Simulation summary

Within MACE-MPA-0 (machine-learned potential), a neutral aluminum self-interstitial (Al_i) in tetragonal Hf-Rh-Al compound HfRh2Al5 [I4/mmm, #139] (relative to the pure elements, supercell of 40 atoms) is found to have a formation energy of 1.78 eV.
Within PET-MAD-S 1.6 (machine-learned potential), a neutral niobium-on-platinum antisite (Nb_Pt) in tetragonal Nb-W-Pt compound Nb6WPt [I4/mmm, #139] (relative to the pure elements, supercell of 32 atoms) is found to have a formation energy of 0.89 eV.
A neutral magnesium self-interstitial (Mg_i) in D019 Mg3Y (yttrium-rich, 24 atoms/cell) was studied in r²SCAN, where its formation energy equals 1.63 eV.
The neutral tellurium vacancy (V_Te) in hexagonal TaW3Se6Te2 [P-6m2, #187] (relative to the pure elements, supercell of 36 atoms) was studied in r²SCAN+SOC (remark: doubtful: it includes the strain energy of another functional's geometry), where its formation energy equals 2.08 eV.
The neutral nitrogen vacancy (V_N) (next to 3 Al and 1 Ga) in rhombohedral GaAl6N3P4 [R3m, #160] (relative to the pure elements, supercell of 42 atoms) was studied in SCAN (remark: doubtful: it includes the strain energy of another functional's geometry), where its formation energy equals 3.40 eV.
A neutral gallium-on-yttrium antisite (Ga_Y) in trigonal Mg3Y3CuZnGa [P3, #143] (relative to the pure elements, supercell of 27 atoms) was studied in r²SCAN, where its formation energy equals 1.74 eV.
Within PET-OMat-S (machine-learned potential), the neutral lanthanum vacancy (V_La) in trigonal La-Ir-In-Sn compound La3IrIn3Sn2 [P31m, #157] (relative to the pure elements, supercell of 27 atoms) is found to have a formation energy of 2.80 eV.
Within GGA-PBEsol, a neutral sulfur-on-phosphorus antisite (S_P) in cubic Cu3PS4 [P-43m, #215] (relative to the pure elements, supercell of 32 atoms) is found to have a formation energy of 2.12 eV.
Within PET-OMAD-S (machine-learned potential), a neutral silver self-interstitial (Ag_i) in monoclinic silver gold sulfide AgAuS2 [C2/m, #12] (relative to the pure elements, supercell of 36 atoms) is found to have a formation energy of 0.19 eV.
Within r²SCAN, a neutral Ti vacancy (site 2 of 3) in Ti2Se3 [R-3] (30-atom cell, Ti-rich) is found to have a formation energy of 2.58 eV.
Within GGA-PBEsol, the neutral magnesium vacancy (V_Mg) in tetragonal magnesium zinc oxide MgZn2O3 [I-4m2, #119] (relative to the pure elements, supercell of 30 atoms) is found to have a formation energy of 8.20 eV.
The neutral iridium vacancy (V_Ir) (site 2 of 3) in tetragonal La-Ir-Cu-Ga compound La2Ir4CuGa3 [P-4m2, #115] (relative to the pure elements, supercell of 30 atoms) was studied in N12 (remark: doubtful: it includes the strain energy of another functional's geometry), where its formation energy equals 1.68 eV.
Within GGA-PBEsol, the neutral tungsten vacancy (V_W) (next to 2 Mo, 1 Nb and 5 W) in monoclinic Nb-W-Mo compound NbW5Mo2 [C2/m, #12] (relative to the pure elements, supercell of 24 atoms) is found to have a formation energy of 3.92 eV.
The neutral copper vacancy (V_Cu) in monoclinic Y-Cu-Ga compound Y3Cu2Ga7 [C2/m, #12] (relative to the pure elements, supercell of 36 atoms) was studied in GGA-PBEsol (remark: doubtful: it relaxed to a cell whose proportions differ from the given one's by over 8%), where its formation energy equals 0.55 eV.
A neutral rhodium-on-germanium antisite (Rh_Ge) (9-fold site) in hexagonal zirconium rhodium germanide ZrRh6Ge4 [P-6m2, #187] (relative to the pure elements, supercell of 33 atoms) was studied in r²SCAN, where its formation energy equals 4.13 eV.
Within GGA-PBEsol, a neutral tantalum-on-vanadium antisite (Ta_V) in rhombohedral Ta-V-Ni compound Ta2V3Ni [R-3m, #166] (relative to the pure elements, supercell of 24 atoms) is found to have a formation energy of 0.57 eV.